Computed values

[PBE0-D3(BJ)//ωB97X-D3(BJ)] electron ionization of gaseous RuF(CO)4 with neutral loss of RuF(CO)3 to leave CO⁺ and 2 free electrons (remark: not checked against measurements): thermochemical threshold energy at 0 K = 15.05 eV
[B2GP-PLYP-D3(BJ)//ωB97X-D3(BJ)] dissociative electron attachment to gas-phase CFClBrI yielding F⁻ and CClBrI (remark: not checked against measurements): thermochemical threshold energy at 0 K = 0.92 eV
[PBE0-D3(BJ)//ωB97X-D3(BJ)] gas-phase dissociative electron attachment e⁻ + GaCl(NEtMe) → GaCl⁻ + NEtMe (remark: not checked against measurements): thermochemical threshold energy at 0 K = 0.54 eV
[ωB97M-V//ωB97X-D3(BJ)] gas-phase dissociative electron attachment e⁻ + AuMe(C2H4) → AuMe⁻ + C2H4 (remark: not checked against measurements): thermochemical threshold energy at 0 K = 0.67 eV